At the kinetic Monte Carlo on BEEF-vdW (Quantum ESPRESSO) level, oxygen on a monolayer of Pt on Ir(111), after 3 L of O2 at 400 K shows an oxygen coverage of 0.00 ML.

According to kinetic Monte Carlo on PET-MAD (a learned potential), oxygen on Zr(0001), after 1 L of O2 at 600 K has an oxygen coverage of 0.31 ML.

According to kinetic Monte Carlo on r2SCAN (our DFT code), O-covered W(110) prepared by dosing 300 L of O₂ at 600 K has an oxygen coverage of 0.97 ML.

According to kinetic Monte Carlo on r2SCAN (our DFT code, lattice side: 16, runs: 6), O-covered Ru(0001) prepared by dosing 4 L of O₂ at 200 K has an oxygen coverage of 0.15 ML.

At the kinetic Monte Carlo on BEEF-vdW (Quantum ESPRESSO) level, oxygen on the Au(111)-supported Pd monolayer following 3 L O₂ exposure at 350 K shows an oxygen coverage of 0.005 ML.

At the kinetic Monte Carlo on PET-MAD (a learned potential) level, O-covered Rh(111) prepared by dosing 100 L of O₂ at 700 K shows an oxygen coverage of 0.72 ML.

According to kinetic Monte Carlo on r2SCAN (our DFT code), oxygen on a monolayer of Pd on Ru(0001), after 1 L of O2 at 450 K has an oxygen coverage of 0.00 ML.

At the kinetic Monte Carlo on PET-MAD (a learned potential) level, oxygen on the Ru(0001)-supported Pt monolayer following 10 L O₂ exposure at 450 K shows an oxygen coverage of 0.37 ML.

According to kinetic Monte Carlo on PET-MAD (a learned potential), oxygen on the Ir(111)-supported Rh monolayer following 30 L O₂ exposure at 400 K has an oxygen coverage of 0.73 ML.

According to kinetic Monte Carlo on PET-MAD (a learned potential), O-covered Au(111) prepared by dosing 30 L of O₂ at 400 K has an oxygen coverage of 0.001 ML.

At the kinetic Monte Carlo on r2SCAN (our DFT code) level, oxygen on Al(111), after 10 L of O2 at 450 K shows an oxygen coverage of 0.28 ML.

At the kinetic Monte Carlo on r2SCAN (our DFT code) level, O-covered Pt(111) prepared by dosing 100 L of O₂ at 300 K shows an oxygen coverage of 0.19 ML.